Relaxed structures from a DFT study of the reaction N-H* + SiH3(NiPr2) → N-SiH3* + HNiPr2 (first ligand exchange) on aminated monoclinic HfO2(001), with 3.8 bridging NH2 and 3.8 bridging OH per nm²

They can include metastable forms, forms that only their symmetry keeps from distorting, and reference structures, such as a clean host or a free molecule. Many lattices were held, and may come from another functional. Learned potentials proposed many of the starting structures, and made any amorphous part.

A slab (6 C, 41 H, 32 Hf, 9 N, 64 O and 1 Si atoms), relaxed in r2SCAN+rVV10 with the first 40 atoms held:
153
Lattice="10.179 0 0 0 10.3684 0 0 0 30" pbc="T T F"
H 9.373 1.047 6
H 4.284 1.05 6.001
H 4.287 6.232 6
H 9.374 6.232 6.001
H 3.098 2.048 6.49
H 8.188 2.046 6.488
H 3.101 7.231 6.486
H 8.187 7.23 6.488
N 3.767 1.36 6.815
N 8.857 1.359 6.814
N 3.769 6.543 6.813
N 8.856 6.543 6.814
O 4.429 3.962 7.258
O 9.518 3.962 7.258
O 4.428 9.146 7.258
O 9.518 9.146 7.258
H 0.518 0.019 7.366
H 5.608 0.019 7.365
H 0.519 5.203 7.365
H 5.607 5.203 7.37
O 1.145 0.739 7.639
O 6.234 0.739 7.64
O 1.146 5.925 7.638
O 6.234 5.923 7.642
Hf 2.993 4.974 8.156
Hf 8.082 4.974 8.157
Hf 2.992 10.159 8.157
Hf 8.082 10.158 8.157
Hf 5.071 2.413 8.383
Hf 10.161 2.412 8.382
Hf 5.071 7.597 8.383
Hf 10.16 7.596 8.383
O 1.775 3.385 8.637
O 6.864 3.384 8.637
O 1.775 8.568 8.637
O 6.864 8.569 8.637
O 3.574 1.24 9.471
O 8.664 1.239 9.47
O 3.574 6.424 9.47
O 8.663 6.423 9.471
O 4.039 3.897 9.766
O 9.129 3.9 9.769
O 4.039 9.082 9.766
O 9.126 9.081 9.77
O 0.778 1.695 10.326
O 5.869 1.693 10.326
O 0.777 6.88 10.328
O 5.869 6.88 10.323
Hf 2.464 2.778 10.649
Hf 2.465 7.961 10.648
Hf 7.555 2.779 10.651
Hf 7.554 7.962 10.653
Hf 4.695 0.222 11.105
Hf 9.783 0.221 11.106
Hf 4.699 5.405 11.101
Hf 9.782 5.409 11.111
O 1.32 4.31 11.356
O 6.416 4.31 11.356
O 1.321 9.488 11.357
O 6.406 9.481 11.367
O 3.127 1.334 12.041
O 8.218 1.335 12.04
O 3.128 6.518 12.041
O 8.209 6.523 12.061
O 3.623 3.842 12.312
O 8.713 3.843 12.316
O 3.623 9.022 12.311
O 8.71 9.022 12.323
O 0.337 0.86 13.007
O 5.422 0.86 13.011
O 0.323 6.046 13.021
O 5.429 6.048 13.001
Hf 2.054 4.955 13.252
Hf 7.15 4.959 13.262
Hf 2.056 10.128 13.251
Hf 7.142 10.128 13.263
Hf 4.289 2.408 13.702
Hf 9.381 2.402 13.699
Hf 4.285 7.58 13.704
Hf 9.353 7.586 13.734
O 0.903 3.458 14.007
O 6.003 3.452 13.996
O 0.884 8.643 14.017
O 5.978 8.647 14.042
O 2.709 1.28 14.594
O 7.804 1.279 14.592
O 2.699 6.467 14.597
O 7.782 6.448 14.658
O 3.19 3.948 14.873
O 8.296 3.934 14.878
O 3.188 9.126 14.869
O 8.263 9.123 14.89
O 10.058 1.834 15.731
O 4.95 1.852 15.726
O 4.953 6.985 15.703
O 10.045 7.007 15.754
Hf 6.774 2.753 15.948
Hf 1.696 2.753 15.958
Hf 1.681 7.95 15.959
Hf 6.707 7.987 16.024
Hf 3.756 0.225 16.193
Hf 8.858 0.222 16.192
Hf 3.74 5.401 16.21
Hf 8.887 5.363 16.205
O 5.609 4.429 16.611
O 0.551 4.463 16.64
O 0.548 9.654 16.648
O 5.652 9.744 16.589
H 6.279 0.082 16.931
H 1.171 5.193 16.944
H 1.171 0.002 16.959
H 6.201 5.1 17.011
O 2.323 1.226 17.125
O 7.422 1.236 17.117
O 2.294 6.406 17.118
O 7.45 6.39 17.197
N 2.984 3.821 17.532
N 8.079 3.824 17.533
N 3.01 8.994 17.501
N 8.142 9.015 17.52
H 8.725 3.105 17.843
H 3.678 8.281 17.782
H 8.905 8.383 17.751
H 3.655 3.133 17.857
H 5.847 7.683 17.957
H 2.46 4.122 18.347
H 2.521 9.273 18.347
H 7.565 4.114 18.361
H 7.722 9.276 18.412
Si 6.853 6.885 18.883
H 5.963 5.688 19.113
H 5.03 8.935 19.113
H 6.556 0.464 19.442
H 8.203 6.46 19.394
N 6.643 8.145 20.101
C 5.486 9.043 20.101
C 5.863 0.154 20.231
H 4.965 0.777 20.151
H 9.431 8.009 20.446
H 8.845 9.677 20.601
H 4.121 7.612 20.996
H 3.542 9.29 21.045
C 4.427 8.652 21.135
C 8.871 8.696 21.086
H 6.324 0.38 21.199
C 7.451 8.186 21.336
H 7.981 6.083 21.551
H 9.416 8.798 22.03
H 6.97 8.919 21.994
C 7.453 6.863 22.104
H 4.804 8.762 22.157
H 6.43 6.522 22.281
H 7.948 6.982 23.073

A slab (6 C, 41 H, 32 Hf, 9 N, 64 O and 1 Si atoms), relaxed in r2SCAN+rVV10 with the first 40 atoms held:
153
Lattice="10.179 0 0 0 10.3684 0 0 0 30" pbc="T T F"
H 9.373 1.047 6
H 4.284 1.05 6.001
H 4.287 6.232 6
H 9.374 6.232 6.001
H 3.098 2.048 6.49
H 8.188 2.046 6.488
H 3.101 7.231 6.486
H 8.187 7.23 6.488
N 3.767 1.36 6.815
N 8.857 1.359 6.814
N 3.769 6.543 6.813
N 8.856 6.543 6.814
O 4.429 3.962 7.258
O 9.518 3.962 7.258
O 4.428 9.146 7.258
O 9.518 9.146 7.258
H 0.518 0.019 7.366
H 5.608 0.019 7.365
H 0.519 5.203 7.365
H 5.607 5.203 7.37
O 1.145 0.739 7.639
O 6.234 0.739 7.64
O 1.146 5.925 7.638
O 6.234 5.923 7.642
Hf 2.993 4.974 8.156
Hf 8.082 4.974 8.157
Hf 2.992 10.159 8.157
Hf 8.082 10.158 8.157
Hf 5.071 2.413 8.383
Hf 10.161 2.412 8.382
Hf 5.071 7.597 8.383
Hf 10.16 7.596 8.383
O 1.775 3.385 8.637
O 6.864 3.384 8.637
O 1.775 8.568 8.637
O 6.864 8.569 8.637
O 3.574 1.24 9.471
O 8.664 1.239 9.47
O 3.574 6.424 9.47
O 8.663 6.423 9.471
O 4.038 3.897 9.767
O 9.127 3.898 9.772
O 4.04 9.084 9.763
O 9.13 9.082 9.762
O 0.777 1.696 10.324
O 5.866 1.7 10.329
O 0.777 6.877 10.329
O 5.868 6.882 10.328
Hf 2.463 2.776 10.649
Hf 2.466 7.961 10.645
Hf 7.556 2.777 10.654
Hf 7.555 7.965 10.65
Hf 4.694 0.224 11.104
Hf 9.783 0.22 11.104
Hf 4.701 5.402 11.102
Hf 9.782 5.406 11.111
O 1.323 9.494 11.348
O 6.416 9.502 11.347
O 1.318 4.303 11.361
O 6.418 4.304 11.363
O 3.125 1.336 12.04
O 3.128 6.514 12.039
O 8.213 1.332 12.054
O 8.209 6.519 12.059
O 3.622 3.841 12.316
O 8.713 3.833 12.329
O 3.621 9.02 12.297
O 8.715 9.018 12.296
O 0.334 0.86 13.009
O 5.414 0.862 13.024
O 0.325 6.041 13.014
O 5.426 6.031 13.001
Hf 2.059 10.134 13.241
Hf 2.047 4.947 13.256
Hf 7.155 4.955 13.267
Hf 7.146 10.139 13.252
Hf 4.293 2.421 13.711
Hf 9.371 2.388 13.728
Hf 4.282 7.572 13.684
Hf 9.365 7.593 13.714
O 0.889 3.455 14.027
O 5.999 3.468 14.03
O 0.901 8.636 13.997
O 5.998 8.608 13.964
O 2.71 1.287 14.593
O 7.783 1.282 14.631
O 2.701 6.461 14.593
O 7.796 6.449 14.656
O 3.2 9.131 14.85
O 8.283 9.148 14.823
O 3.18 3.948 14.878
O 8.292 3.938 14.9
O 4.954 6.978 15.69
O 10.074 7.003 15.73
O 10.047 1.807 15.759
O 4.932 1.908 15.761
Hf 1.708 7.948 15.941
Hf 6.726 7.981 15.938
Hf 1.682 2.747 15.969
Hf 6.779 2.766 15.98
Hf 3.765 0.243 16.167
Hf 8.826 0.173 16.237
Hf 3.756 5.393 16.207
Hf 8.9 5.379 16.218
O 5.689 9.798 16.401
O 0.565 9.646 16.642
O 0.559 4.469 16.659
O 5.643 4.475 16.688
H 6.294 0.105 16.829
H 1.181 0.004 16.944
H 1.185 5.195 16.955
O 2.324 1.221 17.128
H 6.236 5.159 17.074
O 2.322 6.411 17.116
O 7.408 1.226 17.169
O 7.53 6.43 17.25
H 9.052 8.338 17.226
N 8.188 8.854 17.424
N 2.991 3.816 17.538
N 8.103 3.82 17.549
N 3.066 9.001 17.482
H 3.735 8.278 17.734
H 8.759 3.106 17.848
H 6.026 7.985 17.843
H 3.654 3.116 17.856
H 2.568 9.25 18.331
H 2.475 4.123 18.356
H 7.617 4.135 18.384
Si 7.419 7.659 18.626
H 7.265 10 19.027
H 5.683 1.22 19.069
H 5.056 9.177 19.053
H 8.75 7.325 19.282
H 6.569 6.769 19.526
H 9.005 0.753 19.815
N 6.977 9.34 19.756
H 9.691 9.483 19.826
C 5.216 0.736 19.935
H 4.134 0.895 19.877
C 5.513 9.608 19.946
C 9.168 10.229 20.43
H 5.575 1.239 20.838
C 7.845 9.668 20.939
H 5.131 7.847 21.148
H 3.833 9.047 21.138
C 4.918 8.917 21.158
H 9.805 0.14 21.273
H 8.649 7.705 21.353
H 7.332 0.09 21.503
C 8.073 8.479 21.862
H 5.281 9.348 22.096
H 7.142 8.037 22.214
H 8.639 8.815 22.735

A slab (6 C, 41 H, 32 Hf, 9 N, 64 O and 1 Si atoms), relaxed in r2SCAN+rVV10 with the first 40 atoms held:
153
Lattice="10.179 0 0 0 10.3684 0 0 0 30" pbc="T T F"
H 9.373 1.047 6
H 4.284 1.05 6.001
H 4.287 6.232 6
H 9.374 6.232 6.001
H 3.098 2.048 6.49
H 8.188 2.046 6.488
H 3.101 7.231 6.486
H 8.187 7.23 6.488
N 3.767 1.36 6.815
N 8.857 1.359 6.814
N 3.769 6.543 6.813
N 8.856 6.543 6.814
O 4.429 3.962 7.258
O 9.518 3.962 7.258
O 4.428 9.146 7.258
O 9.518 9.146 7.258
H 0.518 0.019 7.366
H 5.608 0.019 7.365
H 0.519 5.203 7.365
H 5.607 5.203 7.37
O 1.145 0.739 7.639
O 6.234 0.739 7.64
O 1.146 5.925 7.638
O 6.234 5.923 7.642
Hf 2.993 4.974 8.156
Hf 8.082 4.974 8.157
Hf 2.992 10.159 8.157
Hf 8.082 10.158 8.157
Hf 5.071 2.413 8.383
Hf 10.161 2.412 8.382
Hf 5.071 7.597 8.383
Hf 10.16 7.596 8.383
O 1.775 3.385 8.637
O 6.864 3.384 8.637
O 1.775 8.568 8.637
O 6.864 8.569 8.637
O 3.574 1.24 9.471
O 8.664 1.239 9.47
O 3.574 6.424 9.47
O 8.663 6.423 9.471
O 4.037 3.898 9.77
O 9.127 3.898 9.77
O 4.038 9.082 9.768
O 9.127 9.082 9.768
O 0.779 1.693 10.323
O 5.869 1.692 10.323
O 0.779 6.877 10.323
O 5.868 6.878 10.324
Hf 2.464 7.962 10.649
Hf 2.464 2.777 10.651
Hf 7.553 2.777 10.65
Hf 7.554 7.961 10.65
Hf 4.694 0.224 11.105
Hf 9.784 0.223 11.106
Hf 4.695 5.408 11.107
Hf 9.785 5.408 11.107
O 1.32 4.303 11.362
O 6.408 4.302 11.362
O 1.32 9.489 11.36
O 6.408 9.487 11.361
O 3.126 1.335 12.043
O 8.216 1.336 12.044
O 3.126 6.519 12.043
O 8.215 6.519 12.044
O 3.622 3.84 12.322
O 8.711 3.841 12.322
O 3.622 9.024 12.317
O 8.711 9.025 12.317
O 0.336 0.868 13.008
O 5.424 0.868 13.008
O 0.336 6.051 13.008
O 5.424 6.051 13.009
Hf 7.144 4.95 13.259
Hf 2.055 4.951 13.259
Hf 2.056 10.136 13.256
Hf 7.144 10.135 13.257
Hf 4.283 2.404 13.715
Hf 9.372 2.402 13.713
Hf 4.28 7.586 13.712
Hf 9.37 7.587 13.711
O 0.891 3.467 14.024
O 5.981 3.465 14.027
O 0.891 8.647 14.018
O 5.981 8.646 14.021
O 2.706 1.28 14.602
O 7.793 1.279 14.603
O 2.707 6.462 14.603
O 7.792 6.461 14.603
O 3.184 3.943 14.892
O 8.272 3.94 14.89
O 3.185 9.127 14.88
O 8.273 9.126 14.879
O 4.955 1.824 15.744
O 10.043 1.825 15.739
O 4.951 7.007 15.747
O 10.037 7.007 15.739
Hf 1.672 2.765 15.973
Hf 6.764 2.759 15.975
Hf 1.672 7.946 15.964
Hf 6.764 7.944 15.965
Hf 3.743 0.219 16.211
Hf 8.839 0.216 16.208
Hf 3.743 5.4 16.223
Hf 8.835 5.398 16.214
O 0.515 4.455 16.676
O 5.609 4.453 16.677
O 0.523 9.641 16.663
O 5.614 9.642 16.664
H 1.14 5.179 16.966
H 6.235 5.179 16.958
H 1.146 10.36 16.965
H 6.234 10.363 16.968
O 2.297 1.226 17.121
O 7.4 1.222 17.132
O 2.284 6.401 17.12
O 7.388 6.404 17.125
N 2.975 3.823 17.549
N 8.064 3.823 17.547
N 2.973 8.998 17.518
N 8.087 8.994 17.522
H 3.674 8.328 17.817
H 8.759 8.3 17.831
H 3.636 3.122 17.871
H 8.729 3.129 17.873
H 7.581 9.291 18.349
H 2.452 4.125 18.365
H 7.537 4.127 18.359
H 2.47 9.269 18.357
H 5.689 8.082 18.804
H 4.144 0.567 18.958
H 5.083 5.755 19.143
H 3.617 6.743 19.289
H 5.288 1.775 19.597
C 4.586 6.522 19.748
H 6.343 9.984 19.658
C 5.49 7.746 19.837
C 4.677 0.903 19.852
H 7.315 6.589 19.851
C 5.559 10.154 20.406
C 6.83 7.357 20.461
H 7.512 8.208 20.523
N 4.847 8.869 20.535
H 3.921 1.22 20.578
H 4.411 6.082 20.735
H 2.188 8.453 20.657
H 6.837 1.128 21.537
H 6.676 6.972 21.475
Si 3.415 8.706 21.469
C 6.238 0.227 21.701
H 6.891 9.812 22.09
H 3.21 9.979 22.198
H 5.491 0.456 22.467
H 3.488 7.606 22.465

A slab (6 C, 41 H, 32 Hf, 9 N, 64 O and 1 Si atoms), relaxed in r2SCAN+rVV10 with the first 40 atoms held:
153
Lattice="10.179 0 0 0 10.3684 0 0 0 30" pbc="T T F"
H 9.373 1.047 6
H 4.284 1.05 6.001
H 4.287 6.232 6
H 9.374 6.232 6.001
H 3.098 2.048 6.49
H 8.188 2.046 6.488
H 3.101 7.231 6.486
H 8.187 7.23 6.488
N 3.767 1.36 6.815
N 8.857 1.359 6.814
N 3.769 6.543 6.813
N 8.856 6.543 6.814
O 4.429 3.962 7.258
O 9.518 3.962 7.258
O 4.428 9.146 7.258
O 9.518 9.146 7.258
H 0.518 0.019 7.366
H 5.608 0.019 7.365
H 0.519 5.203 7.365
H 5.607 5.203 7.37
O 1.145 0.739 7.639
O 6.234 0.739 7.64
O 1.146 5.925 7.638
O 6.234 5.923 7.642
Hf 2.993 4.974 8.156
Hf 8.082 4.974 8.157
Hf 2.992 10.159 8.157
Hf 8.082 10.158 8.157
Hf 5.071 2.413 8.383
Hf 10.161 2.412 8.382
Hf 5.071 7.597 8.383
Hf 10.16 7.596 8.383
O 1.775 3.385 8.637
O 6.864 3.384 8.637
O 1.775 8.568 8.637
O 6.864 8.569 8.637
O 3.574 1.24 9.471
O 8.664 1.239 9.47
O 3.574 6.424 9.47
O 8.663 6.423 9.471
O 4.037 3.898 9.77
O 9.127 3.898 9.769
O 4.037 9.082 9.77
O 9.128 9.082 9.768
O 0.78 1.693 10.323
O 5.869 1.692 10.323
O 0.78 6.876 10.323
O 5.868 6.878 10.323
Hf 7.554 2.777 10.65
Hf 7.554 7.961 10.649
Hf 2.464 2.777 10.651
Hf 2.464 7.962 10.65
Hf 4.694 0.224 11.106
Hf 9.785 0.223 11.105
Hf 4.694 5.408 11.106
Hf 9.785 5.408 11.106
O 1.319 4.302 11.364
O 6.408 4.303 11.361
O 1.319 9.487 11.363
O 6.408 9.487 11.36
O 3.125 1.335 12.045
O 8.216 1.335 12.043
O 3.126 6.52 12.045
O 8.216 6.519 12.041
O 3.621 3.84 12.323
O 8.711 3.84 12.32
O 3.62 9.025 12.321
O 8.712 9.024 12.315
O 0.336 0.869 13.008
O 5.425 0.87 13.007
O 0.336 6.053 13.009
O 5.425 6.053 13.007
Hf 2.055 4.951 13.261
Hf 7.144 4.951 13.257
Hf 2.055 10.136 13.26
Hf 7.144 10.136 13.254
Hf 4.282 2.403 13.716
Hf 9.373 2.403 13.713
Hf 4.277 7.585 13.713
Hf 9.372 7.59 13.711
O 0.891 3.469 14.027
O 5.98 3.466 14.025
O 0.891 8.651 14.027
O 5.976 8.65 14.02
O 2.704 1.279 14.606
O 7.794 1.281 14.602
O 2.701 6.462 14.607
O 7.797 6.462 14.597
O 3.184 3.942 14.894
O 8.272 3.94 14.884
O 3.183 9.125 14.89
O 8.272 9.128 14.873
O 4.956 1.821 15.744
O 10.046 1.825 15.741
O 4.95 7.005 15.734
O 10.042 7.01 15.746
Hf 1.675 2.765 15.976
Hf 6.764 2.762 15.971
Hf 1.674 7.948 15.976
Hf 6.757 7.947 15.958
Hf 3.746 0.215 16.218
Hf 8.834 0.218 16.207
Hf 3.747 5.402 16.222
Hf 8.839 5.396 16.208
O 0.522 4.459 16.681
O 5.61 4.453 16.673
O 0.521 9.645 16.675
O 5.61 9.641 16.674
H 1.146 5.183 16.97
H 6.233 5.174 16.969
H 1.144 10.367 16.968
H 6.236 10.357 16.975
O 2.306 1.23 17.131
O 7.4 1.226 17.13
O 2.301 6.41 17.132
O 7.392 6.404 17.113
N 8.072 3.823 17.539
N 2.975 9.009 17.546
N 8.077 8.99 17.498
N 2.978 3.827 17.551
H 8.747 8.273 17.749
H 3.643 3.131 17.871
H 8.736 3.126 17.859
H 3.646 8.321 17.873
H 2.456 4.128 18.367
H 7.539 4.113 18.353
H 7.581 9.209 18.354
H 2.452 9.312 18.362
H 5.439 7.449 18.939
H 8.772 6.167 19.123
H 10.118 8.301 19.221
H 6.417 5.352 19.621
H 0.856 6.833 19.561
C 0.055 7.479 19.934
H 6.373 9.763 19.879
Si 6.212 6.764 20.018
C 8.96 6.652 20.092
N 7.748 7.46 20.365
H 8.713 9.287 20.647
H 10.003 4.883 20.79
H 0.388 7.904 20.886
C 6.629 9.591 20.929
C 9.182 5.532 21.112
C 7.879 8.728 21.094
H 8.285 4.914 21.214
H 5.311 6.762 21.206
H 6.793 0.199 21.392
H 5.762 9.139 21.421
H 9.431 5.931 22.099
C 8.179 8.538 22.583
H 9.119 8.004 22.737
H 7.379 7.961 23.058
H 8.257 9.505 23.09

A slab (6 C, 41 H, 32 Hf, 9 N, 64 O and 1 Si atoms), relaxed in r2SCAN+rVV10 with the first 40 atoms held:
153
Lattice="10.179 0 0 0 10.3684 0 0 0 30" pbc="T T F"
H 9.373 1.047 6
H 4.284 1.05 6.001
H 4.287 6.232 6
H 9.374 6.232 6.001
H 3.098 2.048 6.49
H 8.188 2.046 6.488
H 3.101 7.231 6.486
H 8.187 7.23 6.488
N 3.767 1.36 6.815
N 8.857 1.359 6.814
N 3.769 6.543 6.813
N 8.856 6.543 6.814
O 4.429 3.962 7.258
O 9.518 3.962 7.258
O 4.428 9.146 7.258
O 9.518 9.146 7.258
H 0.518 0.019 7.366
H 5.608 0.019 7.365
H 0.519 5.203 7.365
H 5.607 5.203 7.37
O 1.145 0.739 7.639
O 6.234 0.739 7.64
O 1.146 5.925 7.638
O 6.234 5.923 7.642
Hf 2.993 4.974 8.156
Hf 8.082 4.974 8.157
Hf 2.992 10.159 8.157
Hf 8.082 10.158 8.157
Hf 5.071 2.413 8.383
Hf 10.161 2.412 8.382
Hf 5.071 7.597 8.383
Hf 10.16 7.596 8.383
O 1.775 3.385 8.637
O 6.864 3.384 8.637
O 1.775 8.568 8.637
O 6.864 8.569 8.637
O 3.574 1.24 9.471
O 8.664 1.239 9.47
O 3.574 6.424 9.47
O 8.663 6.423 9.471
O 4.037 3.898 9.77
O 9.127 3.898 9.769
O 4.038 9.082 9.769
O 9.128 9.082 9.768
O 0.78 1.694 10.323
O 5.869 1.693 10.324
O 0.779 6.877 10.324
O 5.868 6.878 10.324
Hf 7.554 7.962 10.65
Hf 2.464 2.778 10.651
Hf 7.554 2.777 10.65
Hf 2.464 7.962 10.65
Hf 4.694 0.224 11.106
Hf 9.784 0.223 11.106
Hf 4.695 5.408 11.106
Hf 9.785 5.407 11.107
O 1.32 4.302 11.363
O 6.409 4.302 11.361
O 1.32 9.489 11.36
O 6.409 9.489 11.36
O 3.125 1.335 12.045
O 8.216 1.335 12.044
O 3.125 6.519 12.044
O 8.216 6.519 12.042
O 3.622 3.84 12.322
O 8.711 3.839 12.321
O 3.621 9.025 12.317
O 8.711 9.024 12.315
O 0.335 0.867 13.009
O 5.424 0.869 13.009
O 0.335 6.05 13.009
O 5.426 6.052 13.006
Hf 2.055 4.951 13.26
Hf 7.144 4.951 13.257
Hf 2.056 10.136 13.257
Hf 7.145 10.136 13.255
Hf 4.281 2.404 13.716
Hf 9.372 2.402 13.715
Hf 4.281 7.586 13.711
Hf 9.371 7.588 13.709
O 0.891 3.466 14.027
O 5.979 3.468 14.027
O 0.893 8.648 14.018
O 5.98 8.65 14.019
O 2.704 1.279 14.605
O 7.792 1.281 14.604
O 2.704 6.463 14.604
O 7.797 6.462 14.598
O 3.184 3.943 14.892
O 8.272 3.939 14.886
O 3.185 9.126 14.883
O 8.274 9.128 14.876
O 4.955 1.825 15.744
O 10.044 1.825 15.745
O 4.955 7.004 15.731
O 10.043 7.009 15.741
Hf 1.675 2.765 15.976
Hf 6.762 2.765 15.973
Hf 1.674 7.946 15.967
Hf 6.764 7.944 15.962
Hf 3.746 0.217 16.212
Hf 8.831 0.216 16.212
Hf 3.749 5.404 16.219
Hf 8.843 5.396 16.21
O 0.526 4.459 16.679
O 5.613 4.459 16.679
O 0.519 9.645 16.664
O 5.611 9.641 16.672
H 1.149 5.182 16.973
H 6.239 5.182 16.967
H 1.142 10.366 16.959
H 6.239 10.356 16.97
O 2.311 1.231 17.131
O 7.394 1.228 17.13
O 2.305 6.412 17.128
O 7.404 6.404 17.117
N 2.982 3.828 17.549
N 8.069 3.825 17.545
N 2.964 9.01 17.531
N 8.084 8.986 17.507
H 8.782 8.282 17.728
H 3.644 3.129 17.869
H 8.729 3.128 17.873
H 3.625 8.312 17.858
H 2.442 9.316 18.345
H 2.467 4.14 18.367
H 7.542 4.136 18.356
H 7.595 9.157 18.383
H 5.237 7.432 18.676
H 5.005 9.898 19.217
H 7.218 0.622 19.491
H 6.661 5.888 19.854
H 8.856 6.638 19.945
H 9.513 8.281 19.862
Si 5.83 7.102 19.996
C 4.911 9.92 20.307
C 9.167 7.5 20.544
H 4.519 0.531 20.592
C 7.196 0.481 20.576
N 6.84 8.385 20.583
H 4.172 9.17 20.606
H 8.221 0.326 20.922
H 4.685 6.755 20.892
H 6.835 1.412 21.025
C 6.267 9.696 20.96
H 10.009 7.192 21.171
C 8.018 8.012 21.406
H 8.355 8.94 21.881
H 7.407 6.053 22.144
H 6.127 9.71 22.056
C 7.672 7.041 22.535
H 6.828 7.414 23.123
H 8.525 6.91 23.207

A slab (6 C, 41 H, 32 Hf, 9 N, 64 O and 1 Si atoms), relaxed in r2SCAN+rVV10 with the first 40 atoms held:
153
Lattice="10.179 0 0 0 10.3684 0 0 0 30" pbc="T T F"
H 4.284 1.05 6.001
H 9.374 1.047 6
H 4.287 6.232 6
H 9.374 6.232 6.001
H 3.098 2.048 6.49
H 8.188 2.046 6.488
H 3.101 7.232 6.486
H 8.187 7.23 6.488
N 3.767 1.36 6.815
N 8.857 1.359 6.814
N 3.769 6.544 6.813
N 8.856 6.543 6.814
O 4.429 3.962 7.258
O 9.518 3.962 7.258
O 4.428 9.146 7.258
O 9.518 9.146 7.258
H 0.518 0.019 7.366
H 5.608 0.019 7.366
H 0.519 5.203 7.366
H 5.607 5.203 7.37
O 1.145 0.739 7.639
O 6.234 0.739 7.64
O 1.146 5.924 7.638
O 6.234 5.924 7.642
Hf 2.993 4.974 8.156
Hf 8.082 4.974 8.157
Hf 2.992 10.158 8.157
Hf 8.082 10.158 8.157
Hf 5.071 2.412 8.382
Hf 10.161 2.412 8.382
Hf 5.071 7.597 8.382
Hf 10.16 7.596 8.382
O 1.775 3.385 8.637
O 6.864 3.384 8.637
O 1.775 8.568 8.637
O 6.864 8.569 8.637
O 3.574 1.24 9.471
O 8.664 1.239 9.47
O 3.574 6.424 9.47
O 8.663 6.423 9.471
O 4.038 3.898 9.769
O 9.127 3.898 9.768
O 4.038 9.082 9.769
O 9.127 9.081 9.769
O 0.778 1.695 10.324
O 5.869 1.692 10.323
O 0.779 6.878 10.324
O 5.868 6.878 10.324
Hf 7.554 2.777 10.65
Hf 2.465 2.777 10.65
Hf 2.465 7.962 10.65
Hf 7.553 7.962 10.651
Hf 4.696 0.223 11.108
Hf 9.785 0.223 11.105
Hf 4.694 5.408 11.106
Hf 9.784 5.407 11.106
O 1.32 4.305 11.359
O 6.408 4.303 11.361
O 1.323 9.492 11.356
O 6.41 9.488 11.364
O 3.126 1.334 12.046
O 8.216 1.335 12.043
O 3.126 6.519 12.043
O 8.214 6.52 12.044
O 3.62 3.84 12.319
O 8.71 3.84 12.316
O 3.624 9.024 12.319
O 8.712 9.026 12.32
O 0.335 0.864 13.008
O 5.425 0.868 13.011
O 0.331 6.047 13.009
O 5.426 6.052 13.006
Hf 2.054 4.952 13.256
Hf 7.145 4.952 13.255
Hf 2.054 10.132 13.257
Hf 7.149 10.138 13.262
Hf 4.274 2.4 13.712
Hf 9.372 2.403 13.71
Hf 4.287 7.588 13.713
Hf 9.371 7.589 13.712
O 0.892 3.465 14.02
O 5.972 3.469 14.022
O 0.904 8.629 14.003
O 5.988 8.647 14.024
O 2.697 1.275 14.606
O 7.797 1.284 14.602
O 2.711 6.46 14.602
O 7.793 6.465 14.603
O 3.18 3.94 14.887
O 8.269 3.944 14.879
O 3.188 9.124 14.886
O 8.281 9.134 14.894
O 4.939 1.827 15.739
O 10.038 1.835 15.734
O 4.96 7.002 15.741
O 10.049 7.002 15.736
Hf 1.672 2.761 15.971
Hf 6.751 2.765 15.958
Hf 1.681 7.937 15.96
Hf 6.767 7.95 15.973
Hf 3.741 0.214 16.217
Hf 8.837 0.231 16.232
Hf 3.749 5.397 16.215
Hf 8.835 5.401 16.206
O 0.536 9.633 16.612
O 0.519 4.455 16.675
O 5.61 4.456 16.686
O 5.602 9.634 16.668
H 6.231 0 16.938
H 1.147 10.351 16.935
H 1.144 5.176 16.967
H 6.236 5.178 16.972
O 2.296 1.223 17.134
O 7.332 1.209 17.1
O 2.309 6.405 17.128
O 7.4 6.409 17.13
N 2.976 3.819 17.541
N 8.07 3.812 17.529
N 2.974 9.006 17.545
N 8.082 9.002 17.537
H 8.764 3.137 17.835
H 8.757 8.3 17.825
H 3.638 3.116 17.855
H 3.638 8.312 17.873
H 9.606 1.145 18.338
H 2.453 4.115 18.359
H 7.566 4.12 18.354
H 2.441 9.309 18.355
H 7.621 9.313 18.387
H 5.945 10.325 19.264
H 7.489 1.864 19.384
Si 9.865 0.689 19.733
H 0.53 9.84 19.709
H 5.152 1.413 19.878
C 5.912 0.657 20.102
C 7.266 1.332 20.316
H 0.484 1.798 20.337
N 8.36 0.355 20.485
H 7.378 8.178 20.49
H 9.139 8.085 20.636
H 5.576 0.116 20.993
C 8.219 8.348 21.168
H 6.42 3.087 21.271
C 7.203 2.346 21.458
H 8.155 2.872 21.567
C 8.263 9.801 21.632
H 8.119 7.67 22.02
H 7.313 10.023 22.131
H 0.176 9.779 22.23
H 6.971 1.859 22.411
C 9.375 10.021 22.657
H 9.398 0.692 22.994
H 9.234 9.375 23.529
